Simulation summary

triclinic ScIn2AuO6 (P-1) | PBEsol | static dielectric constant κ: 19.8
orthorhombic CsAg2Cl3 (Immm), using the RbAg2Cl3 cell parameters | r2SCAN | static dielectric constant κ: 7.1
monoclinic LiVF6 (C2/m) | r2SCAN | static dielectric constant κ: 7.3
Ca3PbF8 (Pm-3m), +1.6% biaxial strain in the (001) plane, other dimensions held | PBEsol | static dielectric constant κ: 12.7
monoclinic Na2ZnSnSeS3 (Cm) | PBEsol (remark: doubtful) | static dielectric constant κ: 7.8
InSbF6 (C2/m), +2.25% shear strain between [100] and [010] | PBEsol | static dielectric constant κ: 9.2
cubic Ag3TaTe4 (P-43m) | PBEsol | static dielectric constant κ: 8.0
LaAgMo2O8 (I-4), +3% biaxial strain in the (001) plane | r2SCAN | static dielectric constant κ: 14.5
rhombohedral ZnSnF6 (R-3), under biaxial strain of +3% in the (0001) plane, other dimensions fixed | PBEsol | static dielectric constant κ: 6.2
rhombohedral YInS2 (R-3m) | PBEsol | static dielectric constant κ: 33.7
Mg4InGaSb2N8 (Pm) | r2SCAN | static dielectric constant κ: 9.4
monoclinic CsHS (P21/m) | r2SCAN | static dielectric constant κ: 6.5
alpha-Ga4GeO8 | r2SCAN | static dielectric constant κ: 10.1
chalcopyrite AgGaS2 (I-42d) | PBEsol (remark: doubtful) | static dielectric constant κ: 10.3 [experimental value: static permittivity = 8.37 (chalcopyrite)]
tetragonal LaLuCu2O2Se2 (P4mm) | r2SCAN | static dielectric constant κ: 21.0
rhombohedral LiYOSe (R3m) | LDA | static dielectric constant κ: 14.4